Relaxed structures from a DFT study of these cases:
- the etch step (*Si)2(*SiCl)SiCl + Cl(g) → Si-Cl-Si, with the radical bridging the two atoms whose bond has parted (Cl• breaking the Si-Si dimer bond; doped with As; As in place of a subsurface Si, two bonds from the site) on Si(100)-(2×1), with one Cl on each dimer atom
- the etch step Cl(g) → Cl (on the site's own Si and its neighbour Si), with the surface's Si-Si (the named bond) parted (the first reaction of Cl• near the Si-Si dimer bond of (*Si)2(*SiCl)SiCl; doped with As; As in place of a subsurface Si, two bonds from the site) on Si(100)-(2×1), with one Cl on each dimer atom

They can include metastable forms, forms that only their symmetry keeps from distorting, and reference structures, such as a clean host or a free molecule. Many lattices were held, and may come from another functional. Learned potentials proposed many of the starting structures, and made any amorphous part.

A slab (1 As, 9 Cl, 16 H and 55 Si atoms), relaxed in r2SCAN+rVV10 with the first 32 atoms held:
81
Lattice="10.8715 0 0 0 10.8715 0 0 0 25" pbc="T T F"
H 0.805 0.805 6.004
H 6.24 0.804 6
H 1.913 1.913 6.004
H 7.35 1.914 6
H 3.523 3.523 6.004
H 8.958 3.522 6
H 4.63 4.63 6.004
H 10.068 4.632 6
H 0.804 6.24 6
H 6.241 6.241 6.004
H 1.914 7.35 6
H 7.348 7.348 6.004
H 3.522 8.958 6
H 8.959 8.959 6.004
H 4.632 10.068 6
H 10.066 10.066 6.004
Si 0 0 6.927
Si 5.436 0 6.927
Si 2.718 2.718 6.927
Si 8.154 2.718 6.927
Si 0 5.436 6.927
Si 5.436 5.436 6.927
Si 2.718 8.154 6.927
Si 8.154 8.154 6.927
Si 4.077 1.359 8.286
Si 9.513 1.359 8.286
Si 1.359 4.077 8.286
Si 6.795 4.077 8.286
Si 4.077 6.795 8.286
Si 9.513 6.795 8.286
Si 1.359 9.513 8.286
Si 6.795 9.513 8.286
Si 8.143 0.011 9.642
Si 5.473 2.684 9.632
Si 10.861 2.732 9.633
Si 8.175 5.408 9.635
Si 2.684 5.473 9.632
Si 0.011 8.143 9.642
Si 5.409 8.175 9.635
Si 2.732 10.86 9.633
Si 4.018 4.018 10.843
Si 1.348 1.347 10.926
Si 6.854 6.854 10.901
Si 9.518 9.519 10.931
Si 9.52 4.074 11.027
Si 4.075 9.52 11.027
Si 6.806 1.354 11.063
Si 1.354 6.806 11.063
Si 2.714 2.714 12.213
As 5.422 5.419 12.174
Si 8.172 8.172 12.27
Si 0 10.87 12.258
Si 8.205 2.7 12.415
Si 10.844 5.444 12.425
Si 2.702 8.204 12.415
Si 5.445 10.843 12.426
Si 3.957 1.352 13.631
Si 1.352 3.956 13.631
Si 6.846 4.172 13.634
Si 4.175 6.845 13.632
Si 9.578 1.29 13.731
Si 9.468 6.865 13.724
Si 6.867 9.467 13.726
Si 1.292 9.576 13.732
Si 5.36 2.795 14.755
Si 2.797 5.359 14.753
Si 2.198 0.498 14.919
Si 0.5 2.197 14.918
Si 7.659 5.971 14.884
Si 5.972 7.659 14.885
Si 10.361 8.671 14.923
Si 8.673 10.36 14.924
Cl 4.111 4.109 16.066
Cl 6.319 1.884 16.294
Cl 1.891 6.321 16.293
Cl 2.788 0.06 16.847
Cl 0.064 2.788 16.847
Cl 8.073 5.35 16.81
Cl 5.349 8.069 16.811
Cl 10.641 8.37 16.948
Cl 8.377 10.642 16.95

A slab (1 As, 9 Cl, 16 H and 55 Si atoms), relaxed in r2SCAN+rVV10 with the first 32 atoms held:
81
Lattice="10.8715 0 0 0 10.8715 0 0 0 27.5" pbc="T T F"
H 0.805 0.805 6.004
H 6.24 0.804 6
H 1.913 1.913 6.004
H 7.35 1.914 6
H 3.523 3.523 6.004
H 8.958 3.522 6
H 4.63 4.63 6.004
H 10.068 4.632 6
H 0.804 6.24 6
H 6.241 6.241 6.004
H 1.914 7.35 6
H 7.348 7.348 6.004
H 3.522 8.958 6
H 8.959 8.959 6.004
H 4.632 10.068 6
H 10.066 10.066 6.004
Si 0 0 6.927
Si 5.436 0 6.927
Si 2.718 2.718 6.927
Si 8.154 2.718 6.927
Si 0 5.436 6.927
Si 5.436 5.436 6.927
Si 2.718 8.154 6.927
Si 8.154 8.154 6.927
Si 4.077 1.359 8.286
Si 9.513 1.359 8.286
Si 1.359 4.077 8.286
Si 6.795 4.077 8.286
Si 4.077 6.795 8.286
Si 9.513 6.795 8.286
Si 1.359 9.513 8.286
Si 6.795 9.513 8.286
Si 8.125 0.024 9.638
Si 5.464 2.69 9.641
Si 10.859 2.735 9.645
Si 8.192 5.395 9.636
Si 2.69 5.464 9.642
Si 0.024 8.126 9.637
Si 5.395 8.192 9.636
Si 2.734 10.859 9.644
Si 1.364 1.364 10.942
Si 4.031 4.03 10.909
Si 6.828 6.828 10.864
Si 9.512 9.513 10.897
Si 6.788 1.356 11.079
Si 9.529 4.07 11.08
Si 1.356 6.788 11.078
Si 4.07 9.53 11.08
As 5.444 5.442 12.214
Si 8.16 8.16 12.229
Si 10.859 10.86 12.231
Si 2.709 2.707 12.322
Si 5.413 0.024 12.488
Si 8.153 2.718 12.453
Si 0.023 5.414 12.487
Si 2.717 8.155 12.451
Si 9.572 1.288 13.707
Si 4.094 6.717 13.747
Si 9.452 6.852 13.69
Si 6.853 9.453 13.689
Si 1.287 9.573 13.708
Si 3.999 1.417 13.809
Si 1.418 4 13.806
Si 6.713 4.092 13.752
Si 7.651 5.946 14.885
Si 5.946 7.653 14.884
Si 10.354 8.65 14.904
Si 8.65 10.355 14.903
Si 2.181 0.463 14.99
Si 0.463 2.183 14.989
Si 3.211 4.915 15.046
Si 4.907 3.211 15.054
Cl 2.674 6.105 16.647
Cl 6.106 2.686 16.652
Cl 2.897 2.892 16.701
Cl 10.475 2.682 16.786
Cl 8.149 5.541 16.831
Cl 5.532 8.15 16.828
Cl 2.675 10.473 16.789
Cl 10.732 8.178 16.862
Cl 8.174 10.736 16.861

A slab (1 As, 9 Cl, 16 H and 55 Si atoms), relaxed in r2SCAN+rVV10 with the first 32 atoms held:
81
Lattice="10.8715 0 0 0 10.8715 0 0 0 27.5" pbc="T T F"
H 0.805 0.805 6.004
H 6.24 0.804 6
H 1.913 1.913 6.004
H 7.35 1.914 6
H 3.523 3.523 6.004
H 8.958 3.522 6
H 4.63 4.63 6.004
H 10.068 4.632 6
H 0.804 6.24 6
H 6.241 6.241 6.004
H 1.914 7.35 6
H 7.348 7.348 6.004
H 3.522 8.958 6
H 8.959 8.959 6.004
H 4.632 10.068 6
H 10.066 10.066 6.004
Si 0 0 6.927
Si 5.436 0 6.927
Si 2.718 2.718 6.927
Si 8.154 2.718 6.927
Si 0 5.436 6.927
Si 5.436 5.436 6.927
Si 2.718 8.154 6.927
Si 8.154 8.154 6.927
Si 4.077 1.359 8.286
Si 9.513 1.359 8.286
Si 1.359 4.077 8.286
Si 6.795 4.077 8.286
Si 4.077 6.795 8.286
Si 9.513 6.795 8.286
Si 1.359 9.513 8.286
Si 6.795 9.513 8.286
Si 8.129 0.032 9.647
Si 5.468 2.696 9.645
Si 10.84 2.742 9.647
Si 8.176 5.403 9.645
Si 2.693 5.463 9.636
Si 0.017 8.132 9.637
Si 5.409 8.178 9.635
Si 2.738 10.856 9.636
Si 1.357 1.361 10.915
Si 4.075 4.081 10.904
Si 6.79 6.795 10.903
Si 9.512 9.514 10.914
Si 6.813 1.384 11.099
Si 9.489 4.059 11.099
Si 1.344 6.78 11.064
Si 4.09 9.528 11.061
Si 2.73 2.714 12.236
Si 8.158 8.141 12.232
Si 0.012 10.86 12.244
As 5.558 5.313 12.305
Si 2.737 8.136 12.411
Si 5.459 0.009 12.463
Si 10.863 5.41 12.467
Si 8.172 2.702 12.554
Si 4.161 6.71 13.641
Si 4.035 1.427 13.708
Si 1.418 3.987 13.712
Si 9.444 6.838 13.707
Si 1.329 9.544 13.67
Si 6.885 9.455 13.706
Si 9.617 1.257 13.778
Si 7.049 3.826 14.368
Si 2.264 0.444 14.892
Si 3.202 4.959 14.882
Si 5.914 7.673 14.877
Si 10.428 8.61 14.89
Si 0.583 2.162 14.955
Si 4.85 3.216 15.017
Si 7.654 6.025 15.016
Si 8.709 10.292 14.951
Cl 8.062 2.819 15.945
Cl 2.692 5.584 16.769
Cl 0.132 8.128 16.801
Cl 5.299 8.19 16.766
Cl 2.742 10.74 16.804
Cl 0.339 2.619 16.944
Cl 8.246 10.536 16.937
Cl 4.873 2.704 17.011
Cl 8.163 6.005 17.012
